GaAs(110), outermost Ga atoms each bonded to one OH, outermost As atoms each bonded to one H, reaction O-H* + ZnEt2 → O-ZnEt* + C2H6 (first ligand exchange), 1.35 nm² surface cell / r2SCAN+rVV10 / d(H–C) at the TS (bond formed): 1.48 angstrom / d(Zn–O) at the TS (bond formed): 2.14 angstrom / d(O–H) at the TS (bond cleaved): 1.20 angstrom / d(Zn–C) at the TS (bond cleaved): 2.20 angstrom / lower bound on the size of the imaginary frequency along the reaction coordinate at the TS: 1143 cm⁻¹